MoTa4 [C2/m, monoclinic] by r²SCAN -> ρ(300 K) 19.1 μΩ-cm
MoNb2Ta2P5 [P-6m2, hexagonal] by r²SCAN -> ρ(300 K) 31.9 μΩ-cm
CuRu2NbHf2 [P4mm, tetragonal] by r²SCAN -> ρ(300 K) 31.8 μΩ-cm
Nb2WSi6 [C222] by r²SCAN -> ρ(300 K) 44.3 μΩ-cm